First-principles data

r²SCAN+rVV10 run on Ta(100) [Im-3m]/SnO(001) [P4/nmm] finished: shortest distance across = 2.86 Å, interface dipole = -0.659 eV